rev-vdW-DF2 gives the ALD surface step RhCl(PF3)2* + Zn* → Rh(PF3)2* + ZnCl* on Rh(111) with 15.9 nm⁻² of preadsorbed Zn (periodic surface cell of 1.57 square nanometres) (remark: this method missed its lab check on clean surfaces' barriers; it may split as it lands; the barrier may be too low, as DFT didn't follow the whole path; no saddle, as the path falls straight to the products; the top lies below the separated reactants or products) a proposed-path barrier height with the reactants adsorbed far apart as the zero of energy of -0.15 eV.

r²SCAN+rVV10//rev-vdW-DF2 predicts that the reaction NiHCl* + H* → NiCl* + H2* on Al-terminated NiAl(100) (remark: the same calculation in rev-vdW-DF2 missed its lab check; no saddle was found on the path) has a proposed-path barrier height with the reactants adsorbed far apart as the zero of energy of 1.46 eV.